First-principles data

Within DFT-PBEsol, Au4Li in I4/mmm, no. 139 is found to have a formation enthalpy of -0.20 eV atom⁻¹.
BaSc3Al8 in P3m1, no. 156 was studied in DFT (LDA) (remark: doubtful: it includes the strain energy of another functional's geometry), where its formation enthalpy equals -0.34 eV atom⁻¹.
Within MS0, BeZnCd4S6 in Cm, no. 8 is found to have a formation enthalpy of -0.77 eV atom⁻¹.
BaLuO6I in P312, no. 149 was studied in DFT-PBEsol, where its formation enthalpy equals -2.01 eV atom⁻¹.
HfFe5S6 in P-31m, no. 162 was studied in DFT-HSE06 (remark: not the ground state), where its formation enthalpy equals -0.57 eV atom⁻¹.
Cd3Se2Te in P3m1, no. 156 was studied in WC, where its formation enthalpy equals -0.48 eV atom⁻¹.
Cu2GaAlS4 in I-42m, no. 121 was studied in r2SCAN+D3(BJ)-ATM, where its formation enthalpy equals -0.88 eV atom⁻¹.
Within LAK, HfPt6Ga in P4/mmm, no. 123 (remark: doubtful: it includes the strain energy of another functional's geometry) is found to have a formation enthalpy of -0.78 eV atom⁻¹.
Within SCAN, Cs2MgCdAsP in I212121, no. 24 (remark: doubtful: it includes the strain energy of another functional's geometry) is found to have a formation enthalpy of -0.64 eV atom⁻¹.
Within DFT-PBEsol, Li2PtH4 in I4/mmm is found to have a formation enthalpy of -0.46 eV atom⁻¹.
ZrNbP in I4/mmm was studied in DFT-PBEsol, where its formation enthalpy equals -1.11 eV atom⁻¹.
Sn2GeSi in Pmm2, no. 25 was studied in BLYP, where its formation enthalpy equals 0.13 eV atom⁻¹.
BaYZn2Ge2 in P-3m1, no. 164 was studied in MACE-MPA-0 (machine-learned potential), where its formation enthalpy equals -0.58 eV atom⁻¹.
Within AM05, Sn3SiO8 in R-3, no. 148 (remark: doubtful: it includes the strain energy of another functional's geometry) is found to have a formation enthalpy of -1.69 eV atom⁻¹.
Ti2GaC in R3m was studied in RPA@r2SCAN, where its formation enthalpy equals -0.76 eV atom⁻¹.
NbHfCN in I-4m2, no. 119 was studied in DFT-r2SCAN, where its formation enthalpy equals -1.27 eV atom⁻¹.